First-principles data

According to r2SCAN, a C-on-Al substitution (C$_\text{Al}$) in rhombohedral AlF$_{3}$ (remark: the spin is unsure) has a local moment on the C atom (charge -4, in its PAW sphere) of 0.47 μB.